First-principles data

Calculations on HCO adsorbate on Ru(0001) predosed with 1.3 dmbd per square nanometre (1.59 nm² cell, dmbd: 2,3-dimethylbutadiene) with rev-vdW-DF2 (remark: an adsorbed state may be short-lived) yield a net Bader charge on the adsorbate of -0.64 e, a work function change on adsorption of 0.02 eV and a highest harmonic wavenumber of the adsorbate of 2859 cm-1.
With r2SCAN, we obtain for tetragonal (P42/nmc) ZrO2 with Sn on 6.25% of the cation sites (clamped to the polar phase's (111) plane at 0% biaxial strain, in its own lowest orientation, one quasi-random Zr30Sn2O64 cell) (remark: not checked against measurements) a shortest edge of the pseudocubic cell of 5.091 Å, a middle edge of the pseudocubic cell of 5.094 Å and a longest edge of the pseudocubic cell of 5.253 Å.
With LAK on r2SCAN geometries, we obtain for a Zn atom (bonded to 4 O at 1.88 to 2.04 Å) in amorphous indium gallium zinc oxide with an atomic ratio of In:Ga:Zn = 1:1:4 (pristine structure from quench run 5) (remark: such values missed their lab check; a learned potential made the glass) a quadrupole coupling C_Q of ⁶⁷Zn of -25.8 MHz.
Calculations on γ-InSe (R3m) doped with Sn on 3.12% of the In sites (5.3×10²⁰ cm⁻³) (bulk layered crystal, periodic array of neutral dopants, site beside 3 Se and 1 In (in its layer's upper half, along z), at the undoped r2SCAN+rVV10 lattice, site symmetry m, no spin-orbit coupling) with TASK on r2SCAN+rVV10 geometries (remark: not checked against measurements; another form is close in energy, and other methods may prefer it) yield a calculated gap between the doped cell's filled and empty bands (at the sampled k-points) of 0.382 eV.
With PBEsol, we obtain for La-doped antipolar orthorhombic Pbca HfO2 with 12.5% La on the cation sites and 3.12% charge-compensating O vacancies on the O sites (epitaxial constraint: polar phase (001), biaxial strain -2%, orientation of lowest energy for this phase, 1 SQS, Hf28La4O62) (remark: not checked against measurements; the polar phase is strongly distorted) an energy relative to the polar Pca21 film of -29.7 meV per formula unit.
Calculations on the reaction TaH3Cp2(g) + Si2Cl6(g) + 19/6 H2(g) → TaSi2(s) + 10/3 CH3CCH(g) + 6 HCl(g) with optB88-vdW//rev-vdW-DF2 (remark: this method missed its lab check, putting depositions too far uphill) yield an electronic reaction energy of 8.59 eV, a reaction free energy with each gas at 1 bar (200 °C) of 5.02 eV, a reaction free energy with each gas at 1 bar (300 °C) of 4.28 eV and a reaction free energy with each gas at 1 bar (400 °C) of 3.54 eV.
Calculations on gaseous TeCl(OSiMe3)⁻ (doublet, anion of: chloro(trimethylsiloxo)tellurium) with ωB97X-D3(BJ) yield a Te-Cl distance of 2.637 Å, a Te-O distance of 2.103 Å and a Cl-Te-O angle of 177 degrees.
With HSE06//r2SCAN+rVV10, we obtain for initially bare C-type (bixbyite) Y2O3(111) after HCl adsorption to a surface coverage of 3.1 per square nanometer (1.94 nm² supercell) (remark: a rebuilt layer, which a real surface needn't reach) a shift of the vacuum level from the unmodified surface (against the potential deep in the slab) of 0.24 eV.
Calculations on the C–Zn complex (C_i–Zn_Si) in c-Si (N↑ − N↓ equivalent to 0 μB at q = 0 and 1 μB at q = -1, higher-lying local minimum at q = 0) with DD-r2SCAN (remark: the same atoms are lower as another defect; such values missed their lab check) yield an emission width at 0 K (electron capture at charge 0) of 0.10 eV and an emission width at 0 K (hole capture at charge -1) of 0.10 eV.
Calculations on a freestanding (001)-oriented monoclinic HfO2 (P21/c) thin film with a thickness of 6 cation layers (2×1, no adsorbates, 2 Sc_Hf + 1 V_O / 53 Å², dopants in the outermost cation layer) with r2SCAN on r2SCAN+rVV10 geometries (remark: the same calculation in r2SCAN+rVV10 missed its lab check) yield a segregation energy from the film's middle (negative if favorable) of -0.900 eV per Sc.
With HSE06, we obtain for Ru in an interstitial position (Ru_i) in α-Al2O3 (charge +3, spin 1/2, about C1 symmetry, nucleus: O with 4 Al at 1.88 to 2.17 Å and 1 Ru at 2.05 Å, 2.05 Å from the atom with the most spin) a principal ¹⁷O hyperfine value (smallest in size) of 4.00 MHz, a principal ¹⁷O hyperfine value (middle in size) of 4.43 MHz, a principal ¹⁷O hyperfine value (largest in size) of -10.1 MHz and a core-polarization part of the isotropic ¹⁷O hyperfine coupling of 2.67 MHz.
Calculations on the band of the antisymmetric N-C stretch of CH2 bonded to C and N (mixed with the rock of CH3 bonded to C; one mode per cell) at the reacting site after the step O-H* + SiMe3(NEt2) → O-SiMe2(NEt2)* + CH4 on SiO2(101) (α-cristobalite, 4.9 single silanols/nm²) (1.6 nm² surface cell) with r2SCAN+rVV10 (remark: not checked against measurements; the product may have lower forms) yield an infrared intensity (per cell, field normal to the surface) of 1.0 km/mol.
With r2SCAN, we obtain for an O vacancy (charge 0) in a-InGaZnO4 (low density, 4.75 g/cc) (remark: not checked against measurements; a learned potential made the glass; with the core hole its sign may differ; some sites aren't minima in HSE06; some sites include a lasting rearrangement of the glass) an initial-state O 1s binding-energy shift (averaged over the O within 4 Å of the defect, relative to the same atoms without it, mean over 32 sites) of -0.03 eV, an initial-state O 1s binding-energy shift (averaged over the O within 4 Å of the defect, relative to the same atoms without it, lowest of 32 sites) of -0.38 eV, an initial-state O 1s binding-energy shift (averaged over the O within 4 Å of the defect, relative to the same atoms without it, highest of 32 sites) of 0.13 eV and a scatter (1σ) of the initial-state O 1s binding-energy shift (among 32 sites, each averaged over the O within 4 Å of the defect, relative to the same atoms without it) of 0.12 eV.
Calculations on the Mg–La complex (MgHf–LaHf) in o-HfO2 (space group Pca21) (charge 0, spin 1/2, about C1 symmetry, nucleus: O with 2 Hf at 2.03 Å and 1 La at 2.37 Å, 2.54 Å from the atom with the most spin) with r2SCAN on HSE06 geometries (remark: the electron may be partly the host's own; in a test radical the isotropic part was over 25% off the all-electron value) yield an isotropic ¹⁷O hyperfine coupling a of -18.1 MHz and an axial ¹⁷O hyperfine coupling b (A∥ = a + 2b) of -17.2 MHz.
With r2SCAN, we obtain for an O atom (bonded to 4 Zn; 3.01 Å from the defect) at interstitial H (charge -1; as H on metal; nearest metals Zn at 1.7 Å, Zn at 1.8 Å, Zn at 2.8 Å, Zn at 3.1 Å and In at 3.5 Å) in In-Zn-O in the amorphous phase (In:Zn at. ratio 1:1) (remark: such values missed their lab check; a learned potential made the glass; usually not the lowest form at this charge) a quadrupole coupling C_Q of ¹⁷O of 2.52 MHz and a field-gradient asymmetry η of 0.51.
Calculations on the etch step *Al + *NH2 + HBr(g) → *Al-Br + NH3(g) (HBr turning NH2 into NH3; once the site has reacted with 1 HBr) on OH/H-terminated AlN(10-10) (one OH per surface Al, one H per surface N) (cell area 0.93 nm²) with HSE06-D3(BJ)//r2SCAN+rVV10 (remark: not checked against measurements; other bonds change too; the surface is metastable, as it has a lower form) yield a reaction energy (from the separated reactants to the separated products, at the best site found) of 0.14 eV.
Calculations on the gas-phase dissociative electron attachment e⁻ + CoCp(thf) → CoCp⁻ + THF (thf: tetrahydrofuran) with PBE0-D3(BJ)//ωB97X-D3(BJ) (remark: not checked against measurements; a structure keeps a stray imaginary mode) yield a thermochemical threshold energy at 0 K of 0.24 eV.
Calculations on Tl-doped InP (F-43m, 6.25% of In sites substituted, 1.2×10²¹ cm⁻³) (neutral dopants in a periodic supercell, lattice constants fixed at the undoped r2SCAN+rVV10 values, without SOC) with HSE06 on r2SCAN geometries (remark: not checked against measurements) yield a number of free carriers per dopant in the host's bands of 0.00, a calculated band gap of the undoped host of 1.389 eV and a calculated gap between the doped cell's filled and empty bands (at the sampled k-points) of 1.279 eV.
Calculations on the reaction cyclo[CH(CH3)CH2N(CH3)2SiHO]* → cyclo[CH(CH3)CH2N(CH3)2SiO]* + H* on Ni(111) with harmonic transition-state theory on rev-vdW-DF2 (remark: this method missed its lab check on barriers) yield a log10 of the forward rate constant in s⁻¹ (200 °C) of 13.0, a log10 of the forward rate constant in s⁻¹ (300 °C) of 13.1, a log10 of the forward rate constant in s⁻¹ (400 °C) of 13.1 and a log10 of the backward rate constant in s⁻¹ (300 °C, per site at unit coverages) of 10.0.
Calculations on the etch step I(g) → I (on the site's own Ge), with none of the surface's bonds parted (the first reaction of I• near the Ge-Ge back bond of (*Ge)3GeI) on Ge(111) capped by a monolayer of H, one on each topmost Ge (1.25 nm² supercell) with RPBE//r2SCAN+rVV10 (remark: r2SCAN+rVV10 missed its lab check on barriers; a barrierless path may exist; a lower path may exist; another bond may react more easily; its electronic state is in doubt; semilocal DFT tends to lower or remove radicals' barriers; the product is barely a minimum; the saddle may be that of another motion) yield a reverse barrier of 0.02 eV.
Calculations on an O atom (of a hydroxyl; neighbours Ga at 2.10 Å (which has 5 O), In at 2.19 Å (6 O), In at 2.28 Å (6 O); H at 0.975 Å; 0.98 Å from the defect) at interstitial H (charge +1; as a hydroxyl; nearest metals In at 2.5 Å, Ga at 2.7 Å, In at 2.7 Å, In at 2.8 Å and Ga at 2.9 Å) in amorphous In-Ga oxide (In:Ga = 1:1) (1 eV broadening, energy scale calibrated to ZnO's measured peak) with LAK with a full core hole on r2SCAN geometries (remark: such values missed their lab check; a learned potential made the glass) yield an onset of the O K-edge absorption (where the cross-section reaches 0.25 Mb) of 533.86 eV, a centroid of the O K-edge absorption (over 528 to 548 eV) of 539.40 eV and a peak energy of the O K-edge absorption (the only peak) of 536.2 eV.
Calculations on a Sc dopant on a Ti site (ScTi) in anatase TiO2 (space group I41/amd) with DD-RSH-CAM (remark: a further charge may be stable; this method missed its lab check) yield a highest stable charge of 2 e.
With r2SCAN, we obtain for silicon at the asymmetric Σ9 (111)/(-1-15)[1-10] tilt boundary in face-centered cubic copper (solute swapped for a Cu atom 1.5 Å from the plane of the boundary, one per 1.00 nm² of boundary area) (remark: this method missed its lab check) a segregation energy from a substitutional site in bulk Cu (negative if bound) of -0.13 eV.
Calculations on Zn_Si defect near the interface between amorphous SiO2 and the amorphous InGaZnO4 beneath it (4-coordinated site (all O) in amorphous SiO2, 2.1 Å away from interface 2) with HSE06 (remark: one site in one model; a metastable level; includes a wider rearrangement of the stack; involves a charge at which the stack's own anions bond to each other; not converged with the cell's size; this method missed its lab check) yield a transition level above valence band of amorphous InGaZnO4 (0/-1) of 1.91 eV, a transition level below conduction band of amorphous InGaZnO4 (0/-1) of 0.72 eV, a transition level above valence band of amorphous SiO2 (0/-1) of 2.92 eV and a transition level below conduction band of amorphous SiO2 (0/-1) of 4.55 eV.